At the r²SCAN level, rhombohedral Ba3 O9 Tl4 [R3, rhombohedral] shows an electron density of states mass of 0.29 m_e, an effective density of conduction states at 300 K of 4e+18 per cm³, a distance to the next conduction band of 2.24 eV, a hole mass of 1.8 m_e, a hole density of states mass of 7.4 m_e and an effective density of valence states at 300 K of 5e+20 per cm³. At the r2SCAN+rVV10 level, C14H20Br2O2 [P21/c] shows an electron density of states mass of 7.2 m_e, an effective density of conduction states at 300 K of 4.8e+20 per cm³, a distance to the next conduction band of 0.00 eV, a hole mass of 3.4 m_e, a hole density of states mass of 5.7 m_e and an effective density of valence states at 300 K of 3.4e+20 per cm³. At the r2SCAN+rVV10 level, monoclinic Na2 Np1 S6 Sr3 [C2/m, monoclinic] shows an electron density of states mass of 9.1 m_e, an effective density of conduction states at 300 K of 6.9e+20 per cm³, a distance to the next conduction band of its spin of 0.03 eV, a hole mass of 9.8 m_e, a hole density of states mass of 11 m_e and an effective density of valence states at 300 K of 8.9e+20 per cm³. According to r²SCAN, CsLaSiO4 [P21/m] has an electron density of states mass of 0.69 m_e, an effective density of conduction states at 300 K of 1.4e+19 per cm³, a distance to the next conduction band of 0.21 eV, a hole mass of 7.9 m_e, a hole density of states mass of 18 m_e and an effective density of valence states at 300 K of 1.8e+21 per cm³.